Computed values

Task: estimate the r²SCAN with HSE06 band edges result for an interstitial lithium atom in rhombohedral yttrium carbodiimide (Y2(CN2)3) [R-3c, #167] (remark: further charges may be stable).
Answer: N_unpaired (q = +1) 0.00 and N_unpaired (q = 0) 1

Task: estimate the r²SCAN with HSE06 band edges result for a manganese dopant on a tin site in ilmenite magnesium metastannate.
Answer: N_unpaired (q = +2) 1, N_unpaired (q = +1) 2, N_unpaired (q = 0) 3 and N_unpaired (q = -1) 4

Task: estimate the r²SCAN with HSE06 band edges result for a silicon dopant on an arsenic site in orthorhombic Ca2BiO2(AsO4) [Cmc2_1, #36] (remark: further charges may be stable).
Answer: N_unpaired (q = 0) 1 and N_unpaired (q = -1) 0.00

Task: estimate the r²SCAN with HSE06 band edges result for Li on Ca's site in Sr2CaWO6 [P21/c].
Answer: N_unpaired (q = +1) 0.00, N_unpaired (q = 0) 1 and N_unpaired (q = -1) 0.00

Task: estimate the r²SCAN+rVV10 with HSE06 band edges result for a selenium vacancy in hexagonal W2MoTe2Se4 [P-6m2, #187] (2h site at (1/3, 2/3, 0.25)).
Answer: N_unpaired (q = 0) 0.00, N_unpaired (q = -1) 1 and N_unpaired (q = -2) 0.00

Task: estimate the r²SCAN with HSE06 band edges result for Ti vacancy in TiSn7O16 [Immm].
Answer: N_unpaired (q = +4) 0.00, N_unpaired (q = +2) 0.00, N_unpaired (q = +1) 1, N_unpaired (q = 0) 0.00, N_unpaired (q = -3) 1 and N_unpaired (q = -4) 0.00

Task: estimate the r²SCAN with HSE06 band edges result for a nitrogen-on-oxygen antisite in rhombohedral Ag3NSeO3 [R3c, #161].
Answer: N_unpaired (q = 0) 1 and N_unpaired (q = -1) 0.00

Q: What does r²SCAN+rVV10 with HSE06 band edges give for S vacancy in Zr2Se3S [Pmn21] (remark: further charges may be stable)?
A: The N_unpaired (q = +2) is 0.00, the N_unpaired (q = +1) is 1 and the N_unpaired (q = 0) is 0.00.